First-principles data

r2SCAN on r2SCAN+rVV10 geometries predicts that the adsorbed product of the step O-H* + MoO2Cl2 → O-MoO2Cl* + HCl on hydroxylated anatase TiO2(001), with 4.7 terminal OH per nm² (coverage 0.78 per nm²) (remark: the real surface's full reconstruction is left out; the product may have lower forms) has an adsorbate-induced vacuum level shift relative to the adsorbate-free surface of 0.03 eV.
r2SCAN on r2SCAN+rVV10 geometries predicts that the adsorbed product of the step O-H* + Ir(MeCp)(chd) → O-Ir(chd)* + MeCpH (chd = 1,3-cyclohexadiene) on α-cristobalite SiO2(101) with 4.9 single silanols per nm² (coverage 0.61 per nm²) (remark: the product may have lower forms) has an adsorbate-induced vacuum level shift relative to the adsorbate-free surface of -0.52 eV.